First-principles data

Within MACE-MPA-0 (machine-learned potential), La$_2$LuNiAl$_3$Ge$_2$ [No. 38] is found to have a volume per atom of 21.0 Å³ per atom.
Al4NP2As [Pmm2] was studied in SevenNet-l3i5 (machine-learned potential) (remark: without LO-TO splitting), where its maximum zone-center phonon frequency (no LO-TO splitting) equals 471 cm⁻¹.
NbAl$_3$CN$_3$ [No. 156] was studied in DFT-HSE06 (remark: doubtful: it includes the strain energy of another functional's geometry), where its enthalpy of formation equals -0.75 eV/atom.
BaCo$_2$Ge [No. 194] (at 6 GPa) was studied in PBEsol+SOC, where its electronic DOS in a window of about ±0.2 eV centered on the Fermi energy equals 1.237 states/eV per atom, its maximum site-projected spin moment equals 0.633 μB and its maximum magnitude of the site-projected orbital moment equals 0.029 μB.
Sc6RuSe2 [P-62m] was studied in mBEEF, where its enthalpy of formation equals -0.85 eV/atom.
Sc$_2$RuNi [No. 123] was studied in PET-OMat-S (machine-learned potential), where its Voigt–Reuss–Hill shear modulus equals 51.87 GPa, its Hill Young's modulus E$_H$ equals 135.7 GPa, its elastic stiffness coefficient c$_{11}$ equals 210.7 GPa, its elastic stiffness coefficient c$_{12}$ equals 74.01 GPa, its elastic stiffness coefficient c$_{13}$ equals 75.15 GPa and its elastic stiffness coefficient c$_{33}$ equals 193.5 GPa.
YSc$_3$InN$_5$ [No. 44] was studied in DFT-r2SCAN, where its enthalpy of formation equals -1.68 eV/atom.
Na$_4$AgI$_5$ [No. 166] was studied in SevenNet-0 (machine-learned potential), where its volume per atom equals 33.5 Å³ per atom.
Within DFT-r2SCAN, Ga2S3 [Cm] (-0.8% uniaxial strain along [001]) is found to have a longest Ga–X distance (X = first-shell neighbor) of 2.371 Å and an avg. transverse strain ε$_T$ of 0.241 %.
Mn$_3$Sn [No. 225] was studied in OFR2 (remark: not the ground state), where its magnetization M equals 1.77 μB/atom.
PdTeI$_2$ [No. 11] (+1.5% shear strain between [100] and [010]) was studied in rev-vdW-DF2 (remark: doubtful: this method may have relaxed the cell to another structure than the given one), where its electronic DOS in a window of about ±0.2 eV centered on the Fermi energy equals 0.110 states/eV per atom.
Within SevenNet-0 (machine-learned potential), UFeGa$_5$ [No. 123] is found to have a volume per atom of 17.4 Å³ per atom.
Within r²SCAN-L, CrAl$_3$ [No. 139] (remark: not the ground state) is found to have a magnetization M of 0.59 μB/atom.
NaNbWO6 [P-421m] (+1% biaxial strain in the (001) plane, other dimensions held) was studied in DFT-HSE06, where its theoretical smallest direct gap equals 3.896 eV, its elastic strain energy equals 2.305 meV atom⁻¹ and its average in-plane stress (σ$_{xx}$ + σ$_{yy}$)/2 (tensile > 0) equals 3.331 GPa.
Within rev-vdW-DF2, NbWTe₄ [Cm, no. 8] is found to have an electronic DOS in a window of about ±0.2 eV centered on the Fermi energy of 0.548 states/eV per atom.
TlPbBr$_3$ [No. 167] was studied in DFT-r2SCAN, where its hole conductivity effective mass (directional harmonic mean) equals 0.333 m_0 and its energy relative to the Pnma phase equals 41.29 meV atom⁻¹.